Crystal, Space group, System, Method, Remark, Result
N at the O site near the SiO2-on-Al0.25Ga0.75N polar-face interfaces, -, "5.5 Å into amorphous SiO2 from interface 2 (N face, (000-1), of Al0.25Ga0.75N), site bonded to 2 Si", TASK, one site in one model; shallow levels aren't counted; its depth differs with its charge, stable charge state q at E_F = E_V (Al0.25Ga0.75N) 2 e; q (E_F at Al0.25Ga0.75N CBM) -1 e
amorphous In-Ga-Zn oxide (In:Ga:Zn = 4:1:1), -, "O atom (bonded to 3 In; to 4 In without the defect; 2.35 Å from the defect) at an O vacancy (charge +2; the missing O was bonded to 4 In; nearest metals In at 2.0 Å, In at 2.6 Å, In at 2.6 Å, In at 2.7 Å and In at 3.6 Å)", DFT-r2SCAN, such values missed their lab check; a learned potential made the glass; includes a lasting rearrangement of the glass, C_Q (e²qQ/h) of ¹⁷O 2.75 MHz; asymmetry parameter of the nuclear quadrupole interaction 0.76
MgO, Fm-3m, "Sc on Mg's site next to a vacancy of O, in its lowest form at each charge", DFT-r2SCAN, the supercell may bias an open shell's anisotropy; not checked against measurements, minimum principal component of the elastic dipole tensor for q = 0 (positive = expansive) 6.5 eV; middle principal value of the elastic dipole tensor P_ij at q = 0 (positive = expands the crystal) 7.0 eV; largest principal value of the elastic dipole tensor in charge state 0 (positive for lattice expansion) 10.7 eV
clean Au(111) single-crystal surface, -, "ordered monolayer of the sulfonic acid C4H10O3S (R-SO3H → RSO3* + ½ H2, R = butyl)", optB88-vdW on rev-vdW-DF2 geometries, this kind of calculation missed its lab check; without the herringbone reconstruction, "surface density that minimises the energy per adsorbed molecule (3.43, 3.92 and 4.58 compared) 4.58 molecules/nm²"
4H-CSi, -, "C-site F next to Si-site vanadium, 4H polytype, charge +2, spin 1, on the hexagonal site of C and the quasi-cubic site of Si, about C1 symmetry, nucleus: Si with 4 C at 1.85 to 1.91 Å, 3.1 Å from the atom with the most spin, mean of 2 alike", DFT-HSE06, the isotropic part lacks core polarization, smallest-magnitude principal value of the ²⁹Si hyperfine tensor -11.9 MHz; intermediate-magnitude principal value of the ²⁹Si hyperfine tensor -12.2 MHz; ²⁹Si HF tensor principal value A_ii (largest in magnitude) -14.7 MHz
amorphous oxide with a metal composition of In:Ga:Zn = 3:1:2, -, "O atom (bonded to 3 In and 1 Zn; 3.32 Å from the defect) at an O vacancy (charge +2; the missing O was bonded to 2 In, 1 Ga and 1 Zn; nearest metals In at 2.0 Å, Ga at 2.1 Å, In at 2.6 Å, Zn at 2.8 Å and Zn at 3.2 Å)", DFT-r2SCAN, such values missed their lab check; a learned potential made the glass; includes a lasting rearrangement of the glass, C_Q (e²qQ/h) of ¹⁷O 2.49 MHz; asymmetry parameter of the nuclear quadrupole interaction 0.62
(2×1) Si0.5Ge0.5(100) with one hydrogen atom chemisorbed on each atom of the surface dimers, -, "etch step (*Ge)SiH3 + *Ge-H → *Ge + *Ge + SiH4(g) (SiH4 leaving, with a neighbour's H; once the site has reacted with 2 H2), initial d(Si-H) = 1.48, 1.48, 1.49 Å and d(Si-Ge) = 2.39 Å at the reacting Si, 2.39 Å bond broken, cell area 1.22 nm²", HSE06-D3(BJ)//r²SCAN+rVV10 with a ωB97M-V cluster correction, r2SCAN+rVV10 missed its lab check on barriers; may include the relief of strain in an etched pit; one random arrangement of the alloy, reverse barrier from the adsorbed products 0.51 eV
Ni2Si, "Pnma, No. 62", "Cr diffusion by exchange with a vacancy, at a Ni lattice site with a paired Ni vacancy, cell axes ordered b < a < c", PBEsol on r²SCAN geometries, not checked against measurements; activation energies built on it missed their lab check, "migration barrier E_m (∥ [010]) 1.44 eV; upper estimate of the hopping barrier for two-dimensional migration within the (100) plane 1.78 eV; E_m (3D), upper bound 1.96 eV; highest saddle-point energy for solute jumps, relative to the most stable solute–vacancy pair 1.25 eV"
otherwise adsorbate-free Si(001)-(2×1) slab containing rebonded SB steps, -, "reaction GeH3* → GeH2* + H* (decomposition of an adsorbed fragment; the group's H moves to a surface Si atom that is two bonds from its site, and its Ge atom bonds to a surface Si atom that is bonded to its site) at two neighbouring rebonded atoms at a step's foot (Si-GeH3 and Si-H), periodic surface cell, 4.73 nm²", RPBE//r²SCAN+rVV10, "not checked against measurements; a bare dimer is flat rather than buckled in some state; a structure isn't fully relaxed; its electronic state is in doubt; the steps were kept buckled, though a level form with spins is lower in some methods", "energy of reaction to the product, lowest-energy site found 0.06 eV"
O2 adsorbed on low-cristobalite SiO2(101) with a surface Si–H density of 4.9 nm⁻², -, "coverage 0.61 × 10¹⁴ cm⁻², molecular state", RPBE-D3//r²SCAN+rVV10, "not checked against measurements; at best metastable, as a reacted form is lower in r2SCAN+rVV10", binding energy to the surface (negative if bound) -0.10 eV
hexagonal La2O3, -, "La-site Fe, total magnetization (μB): 6 for q = +3, 7 for q = +2, metastable minimum for q = +3", HISS, the same atoms are lower as another defect; may be a broken-symmetry spin state; such values missed their lab check, "E(q = +3, R_eq of q = +2) − E(q = +3, R_eq of q = +3) 1.10 eV; dimensionless Huang–Rhys coupling constant S for the defect relaxing in charge state +3 from its charge +2 geometry 51; accepting-mode phonon energy ħΩ for charge state +3, along the +3/+2 configuration coordinate 17 meV; E(q = +2, R_eq of q = +3) − E(q = +2, R_eq of q = +2) 1.21 eV; dimensionless Huang–Rhys coupling constant S for the defect relaxing in charge state +2 from its charge +3 geometry 53; accepting-mode phonon energy ħΩ for charge state +2, along the +3/+2 configuration coordinate 19 meV"
HF-mediated Si–N bond scission in the SiCN model cluster SiF3-NHSi(CH3)3 in water, -, "3 additional explicit H₂O, etchant at 1 mol L⁻¹, associative reaction path", PBE0-D3(BJ)/SMD//B3LYP-D4, this method missed its lab check, "relative Gibbs free energy of transition state 4 at 25 °C (Si–N bond cleavage and H transfer, separated reactants = 0) 18.4 kJ mol⁻¹; ΔG_PC relative to isolated reactants (T = 25 °C) -72.1 kJ mol⁻¹"
CH3C(CH2)NH2(ads) on the mixed Ni–Si termination of NiSi(010) (unit cell edges b < a < c), -, -, detailed balance with unit sticking on optB88-vdW//rev-vdW-DF2, the same calculation in rev-vdW-DF2 missed its lab check on binding energies, base-10 logarithm of the desorption rate constant in s⁻¹ at 200 °C -5.2; base-10 logarithm of the desorption rate constant in s⁻¹ at 300 °C -0.9; base-10 logarithm of the desorption rate constant in s⁻¹ at 400 °C 2.0
perovskite CaTiO3 with 1 Sc and 1 Ta both substituting for Ti per 8 formula units, -, "lowest in energy of the arrangements tried, cell shape and volume relaxed, space group P1", DFT-PBEsol, not checked against measurements, lowest zone-center optical phonon frequency of the 40-atom cell without LO-TO splitting 81 cm-1
amorphous oxide with a metal composition of In:Ga:Zn = 2:3:1, -, "O atom (bonded to 1 Ga and 2 Zn; 3.86 Å from the defect) at interstitial H (charge -1; as H on metal; nearest metals In at 2.0 Å, In at 2.0 Å, Ga at 2.6 Å, Zn at 3.2 Å and In at 3.3 Å)", DFT-r2SCAN, "not checked against measurements; a learned potential made the glass; usually not the lowest form at this charge; without the cell's charged background, about 0.2 eV higher per unit of positive charge; with the core hole its sign may differ", "initial-state O 1s core-level binding energy shift relative to the O average in the defect-free film -0.66 eV; O 1s binding energy shift without final-state effects, relative to the same atom in the absence of the defect -0.02 eV"
uncovered (111) face of copper, -, "surface Cu atom (bonded to 9 Cu, and to C of the adsorbate; 0.1 Å above the adsorbate-free surface's top heavy atom; one of 3 alike) beside reacted CdMe2 (split into CH3Cd (on Cu) and CH3 (on Cu)), coverage = 1.14/nm2", r²SCAN ΔSCF on r²SCAN+rVV10 geometries, "its lab check passed, but had no case like this; other products may be lower", "Cu 2p3/2 core-level binding energy relative to E_F (calibrated against one experimental peak) 932.63 eV; XPS chemical shift of Cu 2p3/2 from the substrate component -0.18 eV; Cu 2p3/2 XPS shift due to initial-state effects, measured from the substrate's own peak -0.20 eV; ΔBE_final(Cu 2p3/2) vs. substrate peak 0.02 eV"
adsorbed Nb cluster of size n = 3 on Ta(110), -, most stable isomer lying flat on the surface, r²SCAN+rVV10, -, minimum Nb–Nb distance within the cluster 2.66 Å; shortest adsorbate–Ta(surface) distance 2.58 Å; net Bader charge of the cluster -0.17 e; total Hirshfeld spin moment of the cluster 0.0 μ_B; cluster adhesion energy referenced to the unrelaxed gas-phase cluster in its supported shape (positive means bound) 13.38 eV
[RuO2(C2O4)(H2O)] species in an aqueous medium, -, "trigonal bipyramidal, triplet, ligand bound by 2 carboxyl O; ligand, in any protonation state: oxalate", ωB97M-V/SMD//B3LYP-D4 with no outer waters, -, intrinsic atomic orbital (IAO) charge of the Ru atom 1.77 e; oxalate group charge from IAO analysis -1.12 e; mean IAO partial charge per oxo oxygen -0.45 e; OH2 ligand group charge from intrinsic atomic orbital analysis 0.24 e; net atomic charge of the most positive H from IAO population analysis 0.459 e; spin population on Ru 0.85
Hf2Si, I4/mcm, "randomly placed Hf vacancies, 6.2 per 100 lattice sites, or 9% of the Hf sites, atoms at rest, averaged over directions", PBEsol + Kubo-Greenwood, not fully relaxed, residual electrical resistivity 150 μΩ cm; residual resistivity per unit defect concentration 24 μΩ cm per % of sites
reaction Mo(C6H6)(CO)3* → Mo(cyclo[CCHCHCHCHCH])(CO)3* + H* on Mo(110) precovered with 9.1 CO per nm², -, cell cross-section 1.75 nm^2, RPBE//rev-vdW-DF2, "the barrier may be too high, as the path starts above the reactants' lowest state", reaction barrier measured from the adsorbed reactant 3.12 eV
gaseous Cr(CO)5(SMe2), -, name: pentacarbonyl(dimethyl sulfide)chromium, binary-encounter-Bethe (BEB) theory on Hartree-Fock orbitals with an ωB97M-V threshold, not checked against measurements; its ionization threshold is unsure, maximum of the total ionization cross section σ_ion(E) for electron collisions 25.3 Å²; energy of the electron-impact ionisation cross-section maximum 90 eV
amorphous Ga2O3, -, "one triplet O2 molecule, at one cell's bottleneck, in a ring of 6 Ga and 6 O atoms, centred 1.56 Å from the nearest atom of the undisturbed glass, closest contact O to O 2.32 Å", PBE0-D3(BJ) on r²SCAN+rVV10 geometries, not checked against measurements; a learned potential made the glass; bonds of the glass change; the search can miss sites where the gas takes an electron or reacts, "E_TS − E_gas for permeation (TS: highest point of the easiest path through the glass, gas: free-gas reference state) 3.39 eV; bottleneck energy of the easiest diffusion path through the glass, relative to the most stable site 2.60 eV"
Ir(CO)2 on the Si-terminated IrSi(011) surface (axes b < a < c) with a precoverage of 15.3 Si per nm², -, cell cross-section 1.57 nm^2, rev-vdW-DF2, this method missed its lab check on clean surfaces; the surface itself rearranges; the layer rearranges into a lower form than its reference; an adsorbed state may be short-lived; the layer is metastable, "formation energy ΔE_f with respect to solid iridium and gaseous CH4, H2O and H2 1.79 eV; change in adsorbate binding energy from the clean surface (positive = weakened, negative = strengthened) -0.41 eV"
reaction [CH3][N]1[SiH]2[N]([CH3])[C]12[CH3]* → cyclo[C(CH3)(NCH3)N(CH3)SiH]* on Ni(111), -, -, optB88-vdW//rev-vdW-DF2, not checked against measurements, reaction energy at infinite separation of the adsorbed species 1.09 eV